First-principles data

r²SCAN+D3(BJ) run on orthorhombic AuC4P3 (space group Ima2) finished: mass per unit volume = 3.714 g/cc, mean nearest-neighbour (NN) spacing = 1.585 Å, cell parameter a = 8.048 Å, length of lattice vector b = 10.99 Å, c lattice constant = 6.833 Å, average of the 5 shortest interatomic distances from the Au site = 2.535 Å
hybrid DFT (HSE06) run on orthorhombic Sn2GeSi5 (space group Imm2) finished: mass per unit volume = 3.923 g/cc, mean nearest-neighbour (NN) spacing = 2.440 Å, cell parameter a = 8.140 Å, length of lattice vector b = 8.139 Å, c lattice constant = 11.51 Å
hybrid DFT (HSE06) run on rhombohedral SrLa2SnO6 (space group R-3) finished: mass per unit volume = 6.135 g/cc, mean nearest-neighbour (NN) spacing = 2.175 Å, cell parameter a = 6.118 Å, c lattice constant = 14.53 Å, average of the 6 shortest interatomic distances from the Sr site = 2.473 Å
DFT-PBEsol run on monoclinic Sn3Pb3STe5 (space group Cm) finished: mass per unit volume = 7.415 g/cc, mean nearest-neighbour (NN) spacing = 3.032 Å, cell parameter a = 23.00 Å, length of lattice vector b = 4.434 Å, c lattice constant = 7.679 Å, β (conventional cell) = 109.5 degrees
DFT (r2SCAN) run on cubic YAgCuCd (space group F-43m) finished: mass per unit volume = 7.917 g/cc, mean nearest-neighbour (NN) spacing = 2.939 Å, cell parameter a = 6.788 Å, average of the 8 shortest interatomic distances from the Cd site = 2.939 Å
DFT-PBEsol run on tetragonal WZn7 (space group I4/mmm) finished: mass per unit volume = 9.617 g/cc, mean nearest-neighbour (NN) spacing = 2.642 Å, cell parameter a = 3.851 Å, c lattice constant = 14.94 Å, average of the 12 shortest interatomic distances from the Zn site = 2.694 Å
DFT (r2SCAN) run on Mg7Sn (space group Fm-3m), +3% biaxial strain in the (001) plane finished: mass per unit volume = 2.614 g/cc, mean nearest-neighbour (NN) spacing = 3.157 Å, minimum distance from Mg to its nearest neighbors = 3.157 Å, first-shell Mg bond distance (max.) = 3.262 Å, (001) out-of-plane strain = -3.743 %
DFT-PBEsol run on orthorhombic Pd4Ag5 (space group Immm) finished: mass per unit volume = 11.40 g/cc, mean nearest-neighbour (NN) spacing = 2.774 Å, cell parameter a = 2.818 Å, length of lattice vector b = 8.439 Å, c lattice constant = 11.82 Å, average of the 12 shortest interatomic distances from the Ag site = 2.812 Å
DFT (r2SCAN) run on tetragonal Ti2V2Si4As3P (space group I4mm) finished: mass per unit volume = 5.320 g/cc, mean nearest-neighbour (NN) spacing = 2.529 Å, cell parameter a = 4.812 Å, c lattice constant = 15.25 Å, average of the 9 shortest interatomic distances from the Ti site = 2.644 Å
hybrid DFT (HSE06) run on rhombohedral Sr2AsI (space group R-3m) finished: mass per unit volume = 4.311 g/cc, mean nearest-neighbour (NN) spacing = 3.207 Å, cell parameter a = 4.618 Å, c lattice constant = 23.60 Å, average of the 6 shortest interatomic distances from the I site = 3.574 Å
DFT (r2SCAN) run on hexagonal W3Co2Cu3 (space group P-62m) finished: mass per unit volume = 13.44 g/cc, mean nearest-neighbour (NN) spacing = 2.522 Å, cell parameter a = 6.826 Å, c lattice constant = 2.633 Å, average of the 12 shortest interatomic distances from the W site = 2.642 Å
DFT (r2SCAN) run on TaNi7 (space group C2/m), spins alternating (010) planes finished: mass per unit volume = 10.91 g/cc, mean nearest-neighbour (NN) spacing = 2.468 Å
DFT (r2SCAN) run on tetragonal HfRuRhIn (space group P42/mmc) finished: mass per unit volume = 12.51 g/cc, mean nearest-neighbour (NN) spacing = 2.778 Å
DFT-PBEsol run on hexagonal CuNiS2 (space group P63/mmc) finished: mass per unit volume = 4.861 g/cc, mean nearest-neighbour (NN) spacing = 2.157 Å, cell parameter a = 3.336 Å, c lattice constant = 13.21 Å, average of the 6 shortest interatomic distances from the Ni site = 2.259 Å
DFT-PBEsol run on hexagonal PdCo3 (space group P-6m2) finished: mass per unit volume = 10.14 g/cc, mean nearest-neighbour (NN) spacing = 2.453 Å, cell parameter a = 2.565 Å, c lattice constant = 8.142 Å, average of the 12 shortest interatomic distances from the Pd site = 2.593 Å
DFT-PBEsol run on stannite copper zinc germanium sulfide finished: mass per unit volume = 4.486 g/cc, mean nearest-neighbour (NN) spacing = 2.268 Å [observed: density = 4.354 g/cm³ (stannite, 300 K, X-ray)]
DFT-PBEsol run on monoclinic Sr2BiNbO6 (space group C2/m) finished: mass per unit volume = 6.513 g/cc, mean nearest-neighbour (NN) spacing = 2.123 Å, cell parameter a = 10.09 Å, length of lattice vector b = 5.893 Å, c lattice constant = 5.952 Å, β (conventional cell) = 124.3 degrees
hybrid DFT (HSE06) run on monoclinic Ca2SiSe4 (space group P21/m) finished: mass per unit volume = 3.910 g/cc, mean nearest-neighbour (NN) spacing = 2.461 Å, cell parameter a = 6.771 Å, length of lattice vector b = 6.946 Å, c lattice constant = 8.024 Å, β (conventional cell) = 107.3 degrees
DFT-PBEsol run on Nd2MnRePb2 (space group P-4m2) finished: mass per unit volume = 10.80 g/cc, mean nearest-neighbour (NN) spacing = 2.898 Å, cell parameter a = 4.495 Å, c lattice constant = 7.183 Å, average of the 4 shortest interatomic distances from the Pb site = 2.801 Å
DFT (r2SCAN) run on GePbC (space group I41md) finished: mass per unit volume = 7.878 g/cc, mean nearest-neighbour (NN) spacing = 2.103 Å, cell parameter a = 3.416 Å, c lattice constant = 21.08 Å, average of the 2 shortest interatomic distances from the Pb site = 2.379 Å
DFT (r2SCAN) run on Ca3In4O9 (space group R32) finished: mass per unit volume = 5.401 g/cc, mean nearest-neighbour (NN) spacing = 2.177 Å, cell parameter a = 5.654 Å, c lattice constant = 24.10 Å, mean first-shell distance at the Ca site = 2.391 Å
DFT-PBEsol run on Mn4Fe4Ni (space group I4/mmm) finished: mass per unit volume = 8.709 g/cc, mean nearest-neighbour (NN) spacing = 2.362 Å, cell parameter a = 8.183 Å, c lattice constant = 2.858 Å, average of the 8 shortest interatomic distances from the Ni site = 2.442 Å
DFT (r2SCAN) run on trigonal TaTi7N4 (space group P3m1) finished: mass per unit volume = 6.349 g/cc, mean nearest-neighbour (NN) spacing = 2.098 Å, cell parameter a = 3.002 Å, c lattice constant = 19.17 Å, average of the 3 shortest interatomic distances from the Ti site = 2.092 Å
hybrid DFT (HSE06) run on orthorhombic BaSr2MgTe4 (space group Imma) finished: mass per unit volume = 4.834 g/cc, mean nearest-neighbour (NN) spacing = 3.244 Å, cell parameter a = 9.354 Å, length of lattice vector b = 9.371 Å, c lattice constant = 13.28 Å